Simulation summary

Task: estimate the r²SCAN result for sigma-5 (210)[001] symmetric tilt grain boundary in fcc Ag with N impurity (Γ = 1/0.75 atoms/nm²) (remark: this method missed its lab check).
Answer: lowest segregation energy, referenced to an interstitial site in bulk Ag (negative values favour segregation) -0.42 eV